Computed values

A free-standing 1.09 nm thick (112) film of NbP (space group I41md) (10 atomic layers, unlike faces with the top one Nb-terminated, with 3.4 O atoms/nm² adsorbed in an ordered layer on the top face) was studied in r2SCAN (remark: not checked against measurements; for the clean film: magnetic here, unlike the bulk, perhaps spuriously), where its [E(slab + n O) − E(slab) − (n/2) E(O2)]/n without ZPE equals -4.19 eV.
the Sc_Si defect 1.4 Å beneath the Si-terminated MnP-type RhSi(011) surface (indexed with b < a < c) was studied in RPBE on rescaled rev-vdW-DF2 geometries (remark: the same calculation in rev-vdW-DF2 missed its lab check on pure metals), where its substitutional energy of Sc at the Si site (μ_Sc and μ_Si from the pure solids) equals 1.01 eV and its seg. energy (ref. like site at depth 4.2 Å, negative favors this site) equals -0.06 eV.
Within HSE06, a complex of Ti replacing Si and antisite Si on the C sublattice in 4H-carborundum (4H polytype, charge -1, spin 1/2, on the quasi-cubic site of C and the quasi-cubic site of Si, about Cs symmetry, nucleus: Si with 3 C at 1.88 to 1.89 Å and 1 Si at 2.17 Å, 3.82 Å from the atom with the most spin, mean of 2 alike) is found to have an atomic spin population (Voronoi partitioning) of 0.008 electrons, a site-projected net spin of s character (PAW sphere) of 0.003 electrons and an atomic p spin population ρp (PAW sphere) of 0.003 electrons.
Within rev-vdW-DF2, an ordered monolayer of the amine C8H19N (R-NH2 → RNH2*, R = octyl) on unpassivated (010) face of β-Ga2O3 (remark: not checked against measurements; the uncoated surface has a lower, rebuilt form; a small difference, which magnifies errors; at one density or more, includes a rearrangement of the surface) is found to have a reaction energy per additional molecule as coverage goes from 1.46 to 2.91 nm⁻² (negative if favourable) of -2.0 eV and a reaction energy per additional molecule as coverage goes from 2.91 to 4.37 nm⁻² (negative if favourable) of -1.9 eV.
Within LDA, polar orthorhombic (Pca21) Hf0.5Zr0.5O2 with Al on 3.12% of the cation sites, Gd on 3.12% of the cation sites and compensating vacancies on 1.56% of the O sites (stress-free, one quasi-random Hf15Zr15AlGdO63 cell, single domain, axis 1 the long one and 3 along the polarization as counted from fluorite) (remark: not checked against measurements) is found to have an elastic stiffness coefficient c11 (Voigt notation) of 372 GPa, an elastic stiffness coefficient c22 (Voigt notation) of 390 GPa, an elastic stiffness coefficient c33 (Voigt notation) of 383 GPa, an elastic stiffness coefficient c23 (Voigt notation) of 134 GPa, an elastic stiffness coefficient c13 (Voigt notation) of 122 GPa and an elastic stiffness coefficient c12 (Voigt notation) of 153 GPa.
Within rev-vdW-DF2//r²SCAN+rVV10, the reaction O-Sb(NMe2)2* + H2O → O-Sb(NMe2)(OH)* + HNMe2 (co-reactant's ligand exchange; following O-H* + Sb(NMe2)3 → O-Sb(NMe2)2* + HNMe2; the grafted Sb is bonded to one O of the surface) on low-cristobalite SiO2(101) with 4.9 single silanol groups per square nanometre (1.63 nm² surface cell) (remark: r2SCAN+rVV10 missed its lab check on barriers; a higher saddle may lie on the way; other bonds change too; the saddle covers only a later part of the step; the saddle covers only part of the step) is found to have a reverse barrier height with respect to the products in their adsorbed state of 0.38 eV.
Interstitial Si in rhombohedral Bi2Se3 (space group R-3m) was studied in DD-RSH-CAM (remark: a lower state may be missing; this method missed its lab check), where its maximum stable charge state, q_max equals 4 e and its lowest value of q among the stable charge states equals 0.00 e.
Within r²SCAN ΔSCF on r²SCAN+rVV10 geometries, an S atom (in SH; bonded to H, and to Zn of the surface) of the adsorbed product of the step OH* + H2S → SH* + H2O on hydroxyl-terminated wurtzite ZnO(0001) with bridging OH at a surface density of 5.6 nm⁻² (adsorbed at a surface density of 0.92 × 10¹⁴ per cm²) (remark: its lab check passed, but had no case like this; the slab has an unscreened polarization field; the slab's own field lowers the top's lines by roughly 0.2 eV against the substrate's; the product may have lower forms) is found to have a binding energy Eb of the sulfur 2p3/2 level with respect to the vacuum level of the surface without adsorbates (calibrated to one measured line) of 164.90 eV.